DFT results

crystal  symmetry  functional  remark  result
MgHg3ZnTe5  R3m  WC  doubtful: it includes the strain energy of another functional's geometry  enthalpy of formation -0.3 eV atom⁻¹
MoNiCu2  P4mm  LDA  -  density of states within about 0.2 eV of the Fermi energy 0.681 states/eV per atom; ⟨vF⟩ 3.567 10⁵ m/s